Calculated properties

Formula  Space group  Case  Functional  Remark  Result
SrTiSi2O7  #63  +1.5% uniaxial strain parallel to [001]  PBEsol  -  volume per atom 12.5 Å^3/atom
BaCaBeSb2  #36  under biaxial strain of -1.6% in the (100) plane  PBEsol  -  strain energy 3.327 meV/atom; mean in-plane normal stress in the tension-positive convention -1.173 GPa
GaAl2P3  #186  -  r²SCAN-L  -  volume per atom 20.3 Å^3/atom
Cu2ZnSiS2Te2  #5  under biaxial strain of -1.5% in the (001) plane  vdW-DF-cx  -  strain energy 3.100 meV/atom; mean in-plane normal stress in the tension-positive convention -1.460 GPa
MoNi4  #87  -  vdW-DF2  -  formation energy -0.08 eV/atom
TaRhPtCu  F-43m  -  HISS  -  calculated bandgap 0.00 eV
Ta6Cd3Ag  #38  -  PBEsol  without LO-TO splitting  top zone-centre optical mode 190 cm-1
HfTi5Mo2Ga4  #12  -  HSE06  -  D(E) averaged from about 0.4 eV below to about 0.4 eV above E_F 0.343 states/eV per atom